Simulation summary

SrPd(IO3)4 (P1, triclinic) | DFT (r2SCAN) | cell volume per atom: 16 Å³/atom
PtAsSe4 (C2/m, monoclinic) | r2SCAN+rVV10 | intensity reflection coefficient at 450 nm: 47 % | intensity reflection coefficient at 550 nm: 44 % | intensity reflection coefficient at 633 nm: 42 % | intensity reflection coefficient at 650 nm: 44 %
Ba2Pt9Al16 (Immm, orthorhombic) | DFT (r2SCAN) | 5d-projected local density of states at the Fermi level per eV per barium atom: 0.54 | 5d-projected local density of states at the Fermi level per eV per platinum atom: 0.20 | 3p-projected local density of states at the Fermi level per eV per aluminum atom: 0.32
Na2(BrO3)(ClO3) (P21, monoclinic) | r2SCAN shifted to the HSE06 gap | static index of refraction (electronic only): 1.67 | electronic dielectric constant: 2.78 | real part of the complex refractive index at 589 nm: 1.69 | zero-frequency electronic birefringence Δn(0): 0.022 | birefringence value (Δn) at λ = 589 nm: 0.025 | ν_d: 44
Ti2PdCuGa2 (P-6m2) | DFT (r2SCAN) | computed E_gap: 0.0 eV
CaIr (P63/mmc, hexagonal) | DFT (r2SCAN) | resistivity × MFP, worst axis: 100 ×10⁻¹⁶ Ω m²
Sb5O7F (C2/m, monoclinic) | r2SCAN+rVV10 | energy above the convex hull: 93 meV atom⁻¹ | cohesive energy E_c: 4.15 eV/atom | ρ: 5.55 g/cm^3 | formation enthalpy with spin-orbit coupling: -1.456 eV/atom
Sb2O5 (C2/c, monoclinic) | DFT (r2SCAN) | electron effective mass perpendicular to the bc plane: 0.25 m₀ | electron effective mass along the b axis: 0.26 m₀ | electron effective mass along [001]: 0.29 m₀